Within LAK on r2SCAN geometries, a Zn atom (neighbours O at 1.99, 2.01 and 2.01 Å; nearest metal Zn at 2.65 Å; 1.86 Å from the defect) with the most spin in its sphere at an O vacancy (charge +1; the missing O was bonded to 1 Ga and 3 Zn; nearest metals Zn at 1.8 Å, Zn at 1.9 Å, Zn at 2.6 Å, Ga at 3.0 Å and In at 3.4 Å) in InGaZnO4 in the amorphous state (remark: a learned potential made the glass; this form is never the stable one in HSE06) is found to have a s-projected atomic spin population (PAW sphere) of 0.085 electrons, an on-site p spin magnetisation within the PAW radius of 0.066 electrons and a d component of the site-projected spin magnetisation (PAW sphere) of -0.007 electrons.
Within ωB97X-D3(BJ), gaseous N(CH3)3 is found to have a magnitude of the dipole moment of 0.68 D.
the Σ25 (430)[001] symmetric tilt grain boundary in fluorite CoSi2 was studied in r2SCAN (remark: a lower structure may exist; may depend on the cell's size), where its minimum Co–Co separation equals 2.58 Å, its closest Co-Si approach equals 2.17 Å and its minimum Si–Si separation equals 2.41 Å.
Within r2SCAN on r2SCAN+rVV10 geometries, a Cl atom (in Cl2Ti; bonded to Ti) of reacted TiCl4 (split into Cl2Ti (on Mo and O) and 2 × Cl (on Mo)) on p(2×1)-O/Mo(110) (0.5 ML, threefold hollow) (coverage 0.89 per nm²) (remark: other products may be lower) is found to have a ground-state Bader charge of Cl of -0.57 e, a Cl Bader charge (core-hole state, incl. hole charge) of 0.04 e and a core-hole-induced increase in the adsorbate's Bader electron count (overestimates CT) of 0.73.
N_O in amorphous In-Zn oxide (In:Zn = 2:1) (at an O site originally bonded to In at 2.09 Å, In at 2.22 Å, In at 2.25 Å, Zn at 2.47 Å, Fermi level at the conduction band minimum, against ½N2 and ½O2) was studied in r2SCAN (remark: a learned potential made the glass; not checked against measurements, and a related check on crystals missed; one site in one model; includes a lasting rearrangement of the glass), where its ΔEf (charge -1) equals 4.05 eV.
The reaction H(g) + Br* → HBr(g) (abstraction by a radical) at a surface Ge atom on Br-terminated Ge(001)-(2×1) (2.56 nm² cell) was studied in HSE06-D3(BJ)//r2SCAN+rVV10 with a CCSD(T) cluster correction (remark: r2SCAN+rVV10 missed its lab check on barriers; no saddle was found), where its max(Ej − Ei) over all states i and later states j of the reaction path, including the desorbed state equals 0.32 eV.
The reaction NH2* → NH* + H* (ligand's decomposition on a metal; following NH3 → NH2* + H) on Ru(0001) clean surface (1.01 nm² cell) was studied in r2SCAN+rVV10, where its Bader charge of reacting N (TS) equals -1.06 e and its Bader charge of reacting H (TS) equals 0.11 e.
The reaction O-H* + SiH2(NEt2)2 → O-SiH2(NEt2)* + HNEt2 (first ligand exchange) on mixed OH- and H-terminated Si(100)-(2×1), one of each on every dimer, OH all on one side of the dimer row (1.18 nm² cell) was studied in rev-vdW-DF2//r2SCAN+rVV10 (remark: r2SCAN+rVV10 missed its lab check on barriers; crowded by its periodic images), where its activation energy from the adsorbed state equals 0.26 eV, its transition-state energy relative to the separated reactants equals -0.55 eV and its reverse activation energy from the adsorbed products equals 0.73 eV.
Within HSE06 (relaxed in HSE06), an interstitial N2 molecule in amorphous In-Ga-Zn oxide (In:Ga:Zn = 4:1:1) (at a site beside a void where it rests at charge 0 as an N2 molecule, with N bonded to no metal, and N bonded to no metal, Fermi level at the conduction band minimum, against N2 gas) (remark: a learned potential made the glass; not checked against measurements; without dispersion; one site in one model) is found to have a ΔEf (charge 0) of 1.47 eV.
Within r2SCAN + spin-orbit coupling, Ba2BiSb2 (barium bismuth antimonide) in Immm (r2SCAN structure, axes a < b < c) (remark: without dispersion, so weakly bound layers or chains may lie too far apart) is found to have a G/A (ballistic) across (001) of 0.0550 ×10¹⁵ S/m², a G/A (ballistic) across (100) of 0.178 ×10¹⁵ S/m², a G/A (ballistic) across (010) of 0.387 ×10¹⁵ S/m², a G/A (ballistic) across (110) of 0.273 ×10¹⁵ S/m², a G/A (ballistic) across (101) of 0.165 ×10¹⁵ S/m² and a G/A (ballistic) across (011) of 0.313 ×10¹⁵ S/m².
Within optB88-vdW//r2SCAN+rVV10, tetrakis(dimethylamido)hafnium adsorbed on a full inhibitor layer of butanethiol (bound by BuSH → C4H9* + S* + ½ H2; 2.7 per nm²) on clean W(110) surface (1.48 nm² cell) (remark: not checked against measurements) is found to have a molecular adsorption energy (negative if bound) of -1.10 eV.
Within PBEsol on r2SCAN geometries, the coherent twin boundary on (111) in GaSb in F-43m (a rotation twin, under 2% tensile biaxial strain in the plane) (remark: not checked against measurements) is found to have a planar fault energy of 27.4 mJ/m².
the gas-phase dissociative ionization e⁻ + EtOH → CH2OH⁺ + CH3 + 2 e⁻ (parent molecule: ethanol) was studied in r2SCAN-D4//ωB97X-D3(BJ), where its thermodynamic threshold energy at 0 K equals 11.06 eV.
Within r2SCAN, Fe substituting for Zr at the I2 intrinsic stacking fault on (0001) in Zr in P63/mmc (remark: not checked against measurements) is found to have a ΔE_seg (site adjacent to the fault plane, nearest position, negative = segregation favored) of -0.102 eV and a ΔE_seg (most favorable site near the fault, negative = segregation favored) of -0.126 eV.
the wet-etch reaction in which HF in water breaks the Si-Si bond of silicon modeled as a SiH2(SiH3)-SiH3 cluster (no further explicit waters, etchant at 1 mol/L, direct path with no adduct) was studied in ωB97M-V/C-PCM//B3LYP-D4 (remark: this method missed its lab check), where its free energy of the pre-reaction complex with respect to the isolated reactants at 25 °C equals 22.2 kJ mol⁻¹, its Gibbs energy of the transition state relative to the separated reactants (Si-F forms, Si-Si breaks and H transfer, 25 °C) equals 191.1 kJ/mol and its Gibbs energy ΔG of the post-reactive complex relative to the reactants at infinite separation (25 °C) equals -79.8 kJ mol⁻¹.
MoO2Br2* → MoO2Br* + Br* on the Mo/N-terminated β-Mo2N(001) surface was studied in RPBE//rev-vdW-DF2 (remark: this method puts whole depositions too far uphill), where its reaction energy with each species adsorbed separately equals 0.13 eV.
CoSi (cobalt silicide) in P213 was studied in r2SCAN (remark: not checked against measurements), where its area-normalized bulk ballistic conductance G_bal/A along [110] at 300 K equals 0.0659 ×10¹⁵ S/m².
Within r2SCAN + Boltzmann transport, Ni5Al3 intermetallic in Cmmm (with the a axis shorter than b) (remark: this method missed its lab check) is found to have an a-axis phonon-limited resistivity at 295 K of 10.8 μΩ·cm, an electrical resistivity due to phonon scattering at 295 K, current along b of 18.6 μΩ·cm, a ρph along the c axis at 295 K of 10.8 μΩ·cm and an orientationally averaged phonon-limited resistivity at 295 K of 12.6 μΩ·cm.
Within LAK on r2SCAN geometries, an In atom (bonded to 6 O at 2.10 to 2.43 Å) in a-InGaZnO (In:Ga:Zn = 4:2:3) (defect-free, quenched sample 2) (remark: such values missed their lab check, which had only other elements; a learned potential made the glass; the sign means little, as η is near 1) is found to have a ¹¹⁵In quadrupolar coupling constant C_Q of 255 MHz.
Mo(PF3)6 adspecies on the Si termination of Mo3Si(110) was studied in optB88-vdW//rev-vdW-DF2 (remark: the same calculation in rev-vdW-DF2 missed its lab check), where its adsorption energy, with more negative values meaning stronger binding equals -0.70 eV and its ΔEf [Mo(s), HF(g), PH3(g), H2(g) reference] equals -13.10 eV.
[CrO2F3(OH)]²⁻(aq) (distorted octahedral, singlet) was studied in B3LYP-D4/C-PCM with no outer waters, where its O-H bond distance (most positive H) equals 0.973 Å, its zero-point energy equals 66.2 kJ mol⁻¹ and its number of atoms coordinated to Cr equals 6.
Within transition-state theory on r2SCAN+rVV10 with RPBE's prefactor, Co/Co(0001), single adatom at an A-type step (remark: this method missed its lab check on barriers) is found to have a hopping rate per path along the step edge, at its foot, at 25 °C of 1e+09 s⁻¹, a hopping rate per path along the step edge, at its foot, at 100 °C of 5.4e+09 s⁻¹, a hopping rate per path along the step edge, at its foot, at 250 °C of 3.7e+10 s⁻¹ and a hopping rate per path along the step edge, at its foot, at 400 °C of 1.1e+11 s⁻¹.
the surface reaction BHOCH(CH2N(CH3)2)(CH3)(ads) → BOCH(CH2N(CH3)2)(CH3)(ads) + H(ads) on Cu(111) was studied in RPBE//rev-vdW-DF2 (remark: not checked against measurements), where its reaction energy with each species adsorbed separately equals -0.03 eV.
Within LAK on r2SCAN geometries, an O atom (bonded to 1 Ga and 3 Zn; 2.75 Å from the defect) at an O vacancy holding one H (charge +1; as H on metal; the missing O was bonded to 1 In, 1 Ga and 1 Zn; nearest metals Ga at 1.8 Å, In at 2.0 Å, Zn at 2.8 Å, In at 3.4 Å and Zn at 3.7 Å) in a-InGaZnO (In:Ga:Zn = 5:1:6) (remark: such values missed their lab check; a learned potential made the glass) is found to have a ¹⁷O QCC (C_Q) of 3.90 MHz.
Within ωB97M-V/C-PCM//B3LYP-D4, the conversion of SiF(NH2)2(NHSiH3) and H2O to SiH3(NH2) and SiF(OH)(NH2)2 in an aqueous medium (undissociated molecules at 1 mol/L in pure water, no explicit solvent) (remark: checked against only a few measurements) is found to have a Gibbs free energy of reaction at 25 °C of -43.9 kJ mol⁻¹.
the Si adatom on Rh/Si-terminated MnP-type RhSi(101) (top atoms shifted to the lowest form found in the cut's own cell) was studied in r2SCAN + transition-state theory with r2SCAN vibrations (remark: this method missed its lab check on pure metals' adatoms; a lower path may exist), where its lg D_defect (D in cm²/s, 300 °C, ⊥ [010]) equals -8.3, its decimal logarithm of the thickness-weighted surface mass diffusivity δD in cm³/s at 100 °C, across [010], in the stoichiometric crystal equals -32.7, its decimal logarithm of the thickness-weighted surface mass diffusivity δD in cm³/s at 300 °C, across [010], in the stoichiometric crystal equals -24.6 and its decimal logarithm of the thickness-weighted surface mass diffusivity δD in cm³/s at 400 °C, across [010], in the stoichiometric crystal equals -22.3.
Within r2SCAN, oxygen trapped by the nickel vacancy in Ni2Al3 intermetallic in P-3m1 (O next to 4 Al) is found to have a q_Bader(O) of -1.80 e and a QTAIM atomic basin volume of O of 14.3 Å^3.
Within scalar-relativistic ωB97M-V, a neutral V atom interacting with a neutral Zr atom in vacuum (lowest electronic state found, relative to the separate atoms) (remark: not checked against measurements) is found to have a two-body interaction energy at 2 Å separation of -1.168 eV.
Within r2SCAN-D4//ωB97X-D3(BJ), the reaction Mo(CO)5(PH3)(g) + e⁻ → Mo(CO)4(PH3)⁻(g) + CO⁺(g) + e⁻ (remark: not checked against measurements) is found to have a thermodynamic threshold energy at 0 K of 13.89 eV.
Within r2SCAN+rVV10 on rescaled r2SCAN geometries, H migration by the interstitial mechanism in Ta in Im-3m (remark: the same calculation in r2SCAN missed its lab check on activation energies) is found to have a migration energy for three-dimensional diffusion excluding zero-point energy of 0.19 eV and a ZPE-corrected 3D migration barrier (ZPE from r2SCAN) of 0.15 eV.
the splitting of a free MoCl3I molecule into neutral MoCl2I and Cl fragments was studied in B2GP-PLYP-D3(BJ)//ωB97X-D3(BJ) (remark: not checked against measurements), where its D_0 equals 3.58 eV.
Pb_S in free-standing monolayer 2H-MoS2 was studied in rev-vdW-DF2 (remark: not checked against measurements), where its formation energy when neutral (from fcc Pb and α-S) equals 2.72 eV.